Simulation summary

monoclinic Al4ZrNa in Pm
functional: PBEsol
density of states within about 0.2 eV of the Fermi level: 0.507 states/eV per atom